an O vacancy with added Se near the interface of amorphous SiO2 on amorphous InGaZnO4 (1.3 Å into the amorphous InGaZnO4 from interface 1) was studied in hybrid DFT (HSE06) (remark: one site in one model; the glass itself may hold the carrier; includes a wider rearrangement of the stack; an unsure charge correction; this method missed its lab check), where its trap energy ET − EV for the +4/+2 transition, with respect to the a-InGaZnO4 valence band equals 1.97 eV and its trap energy ET − EV for the +4/0 transition, with respect to the a-InGaZnO4 valence band equals 2.01 eV.